DFT-LDA gives a neutral niobium vacancy (site 4 of 5) in tetragonal FeWNb14 [P4/mmm] (32 atoms/cell) (remark: doubtful) a net magnetic moment of the simulation cell (spin only) of 1.012 μ_B. DFT-LDA gives the (100) surface of RbAgH2Br4 [I222] (9.2 Å film) an ionization potential of 5.74 eV. HSE06+D3(BJ) gives a neutral H interstitial in Pd2S3 [Pmmn] (30-atom cell, Pd-rich) (remark: doubtful: it includes the strain energy of another functional's geometry) a defect formation enthalpy ΔH_f of 1.45 eV. hybrid DFT (HSE06) gives the (111) surface of cubic GaMg3 [Pm-3m] (12.5 Å slab) a WF of 3.79 eV. DFT-LDA predicts that monoclinic AlIn5N3As3 [Cm] has an electronic density of states near the Fermi level (within about 0.4 eV) of 0.069 states/eV per atom. N12 predicts that neutral helium in an interstitial position in monoclinic Ga3Y [C2/m] (36-atom host supercell, Y-rich regime) (remark: doubtful: it includes the strain energy of another functional's geometry) has a defect formation enthalpy ΔH_f of 2.52 eV. MS-PBEl predicts that a neutral Br vacancy in a sheet of AgBrCl (36-atom cell) has an electronic density of states near the Fermi level (within about 0.4 eV) of 0.749 states/eV per atom. DFT (PBEsol) predicts that orthorhombic MoZrN2 [Pnma] has an electronic density of states near the Fermi level (within about 0.4 eV) of 0.303 states/eV per atom. DFT (PBEsol) predicts that chlorine replacing oxygen (site 1 of 2) in orthorhombic CoLaO3 [Pnma] (dopant: Cl, 4.17%) has an electronic density of states near the Fermi level (within about 0.4 eV) of 0.631 states/eV per atom, an electron spin polarization in an energy window around E_F of -53.36 %, a net magnetic moment of the simulation cell (spin only) of 10.16 μ_B and a largest single-site spin moment (m_max) of 1.271 μ_B. DFT-LDA gives a free-standing 2D crystal of monoclinic ordered W0.5Mo0.5S1.5Se0.5 [Pm] (2 ML) (remark: doubtful) an ionization potential of 5.85 eV. rev-vdW-DF2 gives Sr3Rh4Zn2 [C2/m] a calculated band gap of 0.00 eV. r2SCAN+SOC gives a neutral gallium vacancy (site 2 of 6) in monoclinic Ga6N5As [Cm] (vs. pure elements, 24 atoms/cell) (remark: doubtful: it includes the strain energy of another functional's geometry) a defect formation enthalpy ΔH_f of 2.03 eV. DFT (PBEsol) predicts that trigonal Sn2ScBa3O9 [P-3m1] has an electronic density of states near the Fermi level (within about 0.4 eV) of 0.610 states/eV per atom. In experiments on bulk Ti2La2O7 (monoclinic perovskite, P21), the band gap is 3.8 eV. hybrid DFT (HSE06) predicts that the (110) surface of monoclinic Ti2La2O7 [C2/m] (17.3 Å slab) has a calculated band gap of 5.48 eV. DFT (r2SCAN) gives monoclinic ordered Ge0.75Si0.25 [P2_1/m] a heat of formation of 0.02 eV/atom. DFT (r2SCAN) gives Cl substituting for Se in Sc4BiTe2Se [P2/m] (1 in 4) an electronic density of states near the Fermi level (within about 0.4 eV) of 0.590 states/eV per atom. DFT (PBEsol) predicts that a neutral oxygen vacancy (next to 1 Nb and 1 Sc) in cubic Nb3ScBa4O12 [Im-3m] (40 atoms/cell) has an electronic density of states near the Fermi level (within about 0.4 eV) of 0.299 states/eV per atom. PET-MAD-S 1.6 (machine-learned potential) gives Ga substituting for Sb in SrRu4Sb12 [Im-3] (1 in 24) an energy of substitution of 1.01 eV. hybrid DFT (HSE06) gives the (10-10) surface of trigonal Y2BaS3 [P-3m1] (10.3 Å slab) a calculated band gap of 0.00 eV. OFR2 predicts that gallium replacing aluminum (site 3 of 4) in triclinic Al7Ti3 [P-1] (substitution level 1/21) has an electronic density of states near the Fermi level (within about 0.4 eV) of 0.459 states/eV per atom. r2SCAN+SOC gives rhombohedral Pt3Te2 [R32] an electronic density of states near the Fermi level (within about 0.2 eV) of 0.303 states/eV per atom. hybrid DFT (HSE06) predicts that the (110) surface of Ca4Mg [P-421c] (19.9 Å film) has an electronic density of states near the Fermi level (within about 0.2 eV) of 0.851 states/eV per atom. DFT (r2SCAN) gives the (110) surface of tetragonal GaCo4Sc5 [P4/mmm] (8.8 Å slab) (remark: doubtful) a WF of 3.85 eV. MACE-MPA-0 (machine-learned potential) gives neutral boron in an interstitial position in rhombohedral Ag3Ca4Ge [R-3m] (vs. pure elements, 32 atoms/cell) a defect formation enthalpy ΔH_f of 1.45 eV.